ScInAlGaO₆ [R3] by PBEsol => m_e* 0.33 m₀
W₂S₃Se [P3m1], vanadium incorporated on the W sublattice (next to 6 S), 25% V doping by r²SCAN+rVV10 => total spin magnetic moment of the cell 0.950 μ_B, highest spin moment of any atom 0.983 μ_B